When Cl in Pbca is calculated with rVV10, the hole mass (harmonic mean over directions) is 1.996 m_e. When Mg6GeO8 in Fm-3m (biaxial ε_∥ = +1.6%, (001) plane) is calculated with PBEsol (remark: doubtful), the hole mass (harmonic mean over directions) is 1.194 m_e. We ran BEEF-vdW on Bi2SbGaS6 in R3m (at 1.5 GPa) and found that its hole mass (harmonic mean over directions) is 0.617 m_e. We ran mBEEF on CaMgC2N4 in R-3m and found that its hole mass (harmonic mean over directions) is 1.205 m_e. We ran TPSS on C10H24Cu2N4O8 in P-1 (remark: not the ground state; doubtful) and found that its hole mass (harmonic mean over directions) is 4.423 m_e. When Pb3Sb2O8 in C2/m (+3% biaxial strain in the (001) plane, other dimensions held) is calculated with rev-vdW-DF2 (remark: doubtful), the hole mass (harmonic mean over directions) is 1.553 m_e. We ran AM05 on CaAgTeF in P4/nmm (remark: doubtful) and found that its hole mass (harmonic mean over directions) is 0.419 m_e. When C2N4O4S3 in C2/c is calculated with r²SCAN+D3(BJ), the hole mass (harmonic mean over directions) is 3.295 m_e. We ran HISS on CsVCl6 in R-3m (remark: doubtful) and found that its hole mass (harmonic mean over directions) is 1.955 m_e. We ran r²SCAN+rVV10 on SbB3N4 in Cm (at the lattice parameters of AlB3N4) and found that its hole mass (harmonic mean over directions) is 1.012 m_e. We ran PBEsol on HgZn5S4Te2 in R3 and found that its hole mass (harmonic mean over directions) is 0.260 m_e, its shear modulus (Hill average) is 26.48 GPa, its Young's modulus (Hill average) is 69.77 GPa, its elastic constant C11 is 101.4 GPa and its elastic constant C12 is 48.17 GPa. When KCaPO4 in P2_1/c is calculated with LDA (remark: doubtful), the hole mass (harmonic mean over directions) is 5.974 m_e. When CS14 in R-3m is calculated with r²SCAN+rVV10, the hole mass (harmonic mean over directions) is 2.967 m_e. We ran WC on Cu2MgGeSe4 in I-4 and found that its hole mass (harmonic mean over directions) is 0.201 m_e. When KBaGeO3F in P-6m2 is calculated with PBEsol (remark: doubtful), the hole mass (harmonic mean over directions) is 1.623 m_e. When LiTlTiF6 in P312 is calculated with LDA, the hole mass (harmonic mean over directions) is 1.154 m_e. We ran r²SCAN+D3(BJ)-ATM+SOC on C14H4Cl6N4 in P-1 (remark: doubtful) and found that its hole mass (harmonic mean over directions) is 3.883 m_e. We ran mBJ on Cu3NbO4 in I-42m (remark: doubtful) and found that its hole mass (harmonic mean over directions) is 3.334 m_e. When SrMg2Te3 in P-3m1 is calculated with optB88-vdW, the hole mass (harmonic mean over directions) is 0.298 m_e. We ran r²SCAN+D3(BJ) on GeH3Cl in Cmc2_1 (biaxial ε_∥ = -1%, (001) plane) (remark: doubtful) and found that its hole mass (harmonic mean over directions) is 1.430 m_e. When C14H6Br2O2 in P-1 (at 6 GPa) is calculated with HSE06+D3(BJ) (remark: doubtful), the hole mass (harmonic mean over directions) is 3.855 m_e. We ran r2SCAN on ZrTiPd2Si2 in R3m and found that its hole mass (harmonic mean over directions) is 0.694 m_e and its median energy of the optical transitions is 2.858 eV. When GaNbO4 in C2/m (+1.5% uniaxial strain parallel to [100]) is calculated with PBEsol (remark: doubtful), the hole mass (harmonic mean over directions) is 2.513 m_e. We ran r2SCAN on CaK2I4 in C2/m (remark: doubtful) and found that its hole mass (harmonic mean over directions) is 1.082 m_e. We ran PBEsol on NaCd2AlTe4 in I-42m and found that its hole mass (harmonic mean over directions) is 0.288 m_e, its shear modulus (Hill average) is 9.64 GPa, its Young's modulus (Hill average) is 26.39 GPa, its elastic constant C11 is 47.02 GPa and its elastic constant C12 is 29.75 GPa. When Ag3TiF7 in Cm is calculated with LDA (remark: doubtful), the hole mass (harmonic mean over directions) is 3.839 m_e. When AlSiGe2C3N in Pm is calculated with TASK, the hole mass (harmonic mean over directions) is 0.534 m_e. When C7H7NO3Se in P-1 is calculated with N12 (remark: doubtful), the hole mass (harmonic mean over directions) is 4.686 m_e. When W2MoSe4Te2 in P3m1 ((0001) biaxial strain, ε_∥ = +1.5%, ε_⊥ = 0) is calculated with rev-vdW-DF2 (remark: doubtful), the hole mass (harmonic mean over directions) is 1.052 m_e. When SiO2 in P212121 (+2% biaxial strain in the (010) plane) is calculated with BEEF-vdW, the hole mass (harmonic mean over directions) is 1.820 m_e. We ran rev-vdW-DF2 on SbNSe in P2_1/c (biaxial ε_∥ = +2%, (001) plane) and found that its hole mass (harmonic mean over directions) is 0.309 m_e, its energy relative to the unstrained cell is 0.440 meV/atom and its mean in-plane stress, positive in tension is 0.163 GPa. We ran r2SCAN on Pb2Hf2ZrO8 in C2/m and found that its hole mass (harmonic mean over directions) is 0.773 m_e.